Computed values

compound; case; method; remark; result
(2×1)-reconstructed Si0.5Ge0.5(100) surface with each dimer atom terminated by one hydrogen atom; etch step (*Si)2(*SiH)GeH → the surface without it + GeH2(g) (GeH2 leaving, with its neighbour's H), at the Ge that starts bonded to H at 1.54, Si at 2.40, Si at 2.41 and Si at 2.44 Å, whose 2.41 Å bond breaks, whose 2.40 Å bond breaks, whose 2.44 Å bond breaks, 1.22 nm² cell; r²SCAN+rVV10; "this method missed its lab check on barriers; for the first to leave a perfect terrace; one random arrangement of the alloy; the products lie above the transition state; the saddle covers only part of the step"; E_act 1.58 eV
Si(100)-(2×1) with 0.5 ML OH and 0.5 ML H, one of each per dimer, every OH on the same side of the dimer row; reaction O-H* + Sn(NMe2)4 → O-Sn(NMe2)3* + HNMe2 (first ligand exchange), 1.18 nm² surface cell; ωB97M-V//r²SCAN+rVV10; "r2SCAN+rVV10 missed its lab check on barriers; a lower path may exist"; "activation energy from the adsorbed state 0.15 eV; transition state energy with respect to the isolated reactants -1.05 eV; energy barrier of the reverse surface reaction, from adsorbed products 0.80 eV; overall reaction barrier, maximum energy rise from any state to a subsequent state, including product desorption 0.56 eV"
Ge(100)-(2×1), with one Cl on each dimer atom; "etch step (*Ge)2GeCl2 + HF(g) → (*Ge)GeCl2F + *GeH (HF breaking the Ge-Ge back bond; once the site has reacted with 1 Cl2), 1.28 nm² cell"; HSE06-D3(BJ)//r²SCAN+rVV10 with a ωB97M-V cluster correction; "r2SCAN+rVV10 missed its lab check on barriers; includes the strain of a crowded layer"; "activation energy from the adsorbed state 1.38 eV; barrier height relative to the separated reactants 1.06 eV; energy barrier for the reverse reaction 1.85 eV; overall activation energy (maximum energy increase from any state to any subsequent state) 1.38 eV"
clean surface of amorphous Al2O3; ligand transfer O* + NbCl5 → O-NbCl4* + Cl*, which hands Cl to a top Al atom (originally bonded to 3 O), 1.11 nm² surface cell; ωB97M-V//r²SCAN+rVV10; "not checked against measurements; a higher saddle may lie on the way; a ligand has nearly transferred in the adsorbed state; one patch of a glass that a learned potential made"; activation energy from the adsorbed state 0.79 eV
α-cristobalite SiO2(101) with 4.9 Q3 silanols (single Si-OH) per nm²; reaction O-H* + Mn(MeCp)(CO)3 → O-Mn(CO)3* + MeCpH (first ligand exchange), 1.63 nm² surface cell; HSE06-D3(BJ)//r²SCAN+rVV10; "r2SCAN+rVV10 missed its lab check on barriers; a higher saddle may lie on the way"; "activation energy from the adsorbed state 2.19 eV; transition state energy with respect to the isolated reactants 1.37 eV; energy barrier of the reverse surface reaction, from adsorbed products 0.34 eV; overall reaction barrier, maximum energy rise from any state to a subsequent state, including product desorption 2.45 eV"
(100) LiF; ligand transfer F* + SiFCl3 → Cl* + SiF2Cl2, which hands Cl to a top Li atom (originally bonded to 5 F), 1.18 nm² surface cell; ωB97M-V//r²SCAN+rVV10; "r2SCAN+rVV10 missed its lab check on barriers; a lower path may exist; the saddle may be that of another motion"; "activation energy from the adsorbed state 0.86 eV; TS energy relative to separated reactants 0.45 eV; transition-state energy relative to the adsorbed products 1.02 eV; overall activation energy with desorption included, taken as the largest climb from any state to a later one 0.86 eV"
H-passivated InN(0001); reaction GaCl(g) + H* → GaHCl* (insertion in a surface bond) at a surface In atom, H on 3 of every 4 surface atoms, 1.30 nm² slab cell; rev-vdW-DF2//r²SCAN+rVV10; not checked against measurements; "activation energy from the adsorbed state 1.32 eV; transition state energy with respect to the isolated reactants -0.25 eV; activation energy for the back reaction 1.29 eV"
bare m-ZrO2(-111) surface; ligand transfer O* + COF2 → O-COF* + F*, which hands F to a top Zr atom (originally bonded to 6 O), 1.33 nm² surface cell; ωB97M-V//r²SCAN+rVV10; "not checked against measurements; a higher saddle may lie on the way; a lower path may exist; the ligand ends on another atom; the saddle covers only a later part of the step"; "activation energy from the adsorbed state 0.18 eV; TS energy relative to separated reactants -1.67 eV"
bare InP(110); etch step CHF3(g) → CHF2 (on 1 P) + F (on 1 In) (CHF3 breaking its C-F bond), 1.47 nm² cell; rev-vdW-DF2//r²SCAN+rVV10; not checked against measurements; "activation energy from the adsorbed state 1.21 eV; TS energy relative to separated reactants 0.96 eV; energy barrier for the back reaction 1.71 eV; overall energy barrier (largest energy rise from any state to any later state) 1.21 eV"
bare InAs(111)B surface in its (2×2) phase; reaction Zn(C2H5)2(g) → ZnC2H5* + C2H5* (dissociative adsorption) at two atoms of one trimer (bare As and bare As), 1.92 nm² surface cell; HSE06-D3(BJ)//r²SCAN+rVV10; r2SCAN+rVV10 missed its lab check on barriers; "activation energy from the adsorbed state 0.80 eV; transition state energy with respect to the isolated reactants -0.02 eV; activation energy for the back reaction 1.54 eV; overall activation energy, largest rise from any state to a later one 0.80 eV"
otherwise clean GaAs(001)-c(4×4)β; "reaction C(CH3)3* → H* + CH2C(CH3)2(g) (β-hydride elimination; the group's β H atom goes to a surface As atom that is two bonds from its site) at the two atoms of one dimer (As-C(CH3)3 and bare As), middle dimer of the dimer group, 1.28 nm² slab cell"; rev-vdW-DF2//r²SCAN+rVV10; "not checked against measurements; a higher saddle may lie on the way; the saddle covers only part of the step"; ΔE‡ 1.35 eV
bare GaAs(110) surface; "reaction AsH3(g) → AsH2* + H* (dissociative adsorption; AsH2 goes to the Ga atom and H to the N atom) at two bonded surface atoms (bare Ga and bare N), 1.35 nm² surface cell"; r²SCAN+rVV10; this method missed its lab check on barriers; "activation energy from the adsorbed state 0.90 eV; transition state energy with respect to the isolated reactants 0.22 eV; activation energy for the back reaction 2.02 eV"
Ti(0001) with 3.4×10¹⁴ Cl/cm² on its terrace; etch step *TiCl3 + *Cl → TiCl4(g) (the Ti is an adatom, and takes Cl from the terrace), 1.19 nm² surface cell; rev-vdW-DF2//r²SCAN+rVV10; "not checked against measurements; its electronic state is in doubt; r2SCAN+rVV10's magnetism here may be an artefact; the products lie above the transition state; the saddle covers only part of the step"; "kinetic barrier 0.36 eV; overall activation energy with desorption included, taken as the largest climb from any state to a later one 5.74 eV"
hydroxylated anatase TiO2(001), with 4.7 terminal OH per nm²; "reaction O-H* + O-TiBr3* → (O)2TiBr2* + HBr (later ligand exchange; following O-H* + TiBr4 → O-TiBr3* + HBr; the grafted Ti is bonded to one O and one OH of the surface), 1.28 nm² cell"; ωB97M-V//r²SCAN+rVV10; r2SCAN+rVV10 missed its lab check on barriers; "ΔE‡ 0.60 eV; energy barrier of the reverse surface reaction, from adsorbed products 0.52 eV"
Au(111) with 3.4×10¹⁴ F/cm² on its terrace; etch step *AuF + *F → AuF2(g) (the Au is an adatom, and takes F from the terrace), 1.16 nm² surface cell; rev-vdW-DF2//r²SCAN+rVV10; not checked against measurements; "barrier height above an intermediate 0.28 eV; transition-state energy relative to the adsorbed products 0.85 eV"
CaF2(111); ligand transfer F* + SiHCl(CH3)2 → Cl* + SiHF(CH3)2, which hands Cl to a top Ca atom (originally bonded to 7 F), 1.52 nm² cell; r²SCAN+rVV10; "this method missed its lab check on barriers; a barrierless path may exist; a lower path may exist"; "activation energy from the adsorbed state 0.56 eV; TS energy relative to separated reactants 0.14 eV; transition-state energy relative to the adsorbed products 1.18 eV; overall activation energy with desorption included, taken as the largest climb from any state to a later one 0.56 eV"